Q: What does r2SCAN meta-GGA give for Sc3Cu4Si4 [Immm]?
A: The EFG Vzz (Cu) is -1.89 ×10²¹ V/m², the asymmetry parameter of the electric field gradient at Cu is 0.54, the Cu NQCC (absolute value) is 10.1 MHz and the max. NQR freq. (Cu) is 5.27 MHz.

Task: estimate the r2SCAN meta-GGA result for SrHf(AsO4)2 [C2/m].
Answer: second-order elastic constant C44 55.7 GPa, second-order elastic constant C55 38.0 GPa, second-order elastic constant C66 32.6 GPa, second-order elastic constant C15 -19.5 GPa, second-order elastic constant C25 -20.0 GPa and second-order elastic constant C35 -11.0 GPa

Q: What does r2SCAN meta-GGA give for Sr2MnN2 [C2/m]?
A: The mean atomic volume is 18 Å³/atom.

Task: estimate the r2SCAN+U result for CrO [Cccm].
Answer: magnetic moment 0.0 μ_B/atom

Q: What does r2SCAN meta-GGA give for monoclinic barium lanthanum iridium oxide (Ba3LaIr2O9) [C2/c, #15]?
A: The plasma frequency ωp is 0.64 eV, the vF,rms is 0.97 ×10⁵ m/s, the product of electrical resistivity ρ and carrier mean free path λ is 128 ×10⁻¹⁶ Ω m², the lowest plasma frequency ωp is 0.55 eV, the highest plasma frequency ωp in any direction is 0.68 eV and the ρλ product along the best axis is 112 ×10⁻¹⁶ Ω m².

Q: What does r2SCAN meta-GGA give for orthorhombic K5SbO4F2 [Amm2, #38]?
A: The heat of formation is -2.1 eV/atom.

Q: What does r2SCAN meta-GGA give for rhombohedral intermetallic Mg4Rh2CuAu [R-3m, #166]?
A: The mean atomic volume is 15 Å³/atom.

Task: estimate the r2SCAN+U+rVV10 shifted to the HSE06 gap result for CsMgNiCl6 [C2].
Answer: computed absorption edge offset above Eg 0.01 eV, photon energy at which the direct absorption coefficient reaches 10 μm⁻¹ 1.77 eV and limiting efficiency of a 0.5-micrometre-thick solar cell based on the direct absorption spectrum 29.5 %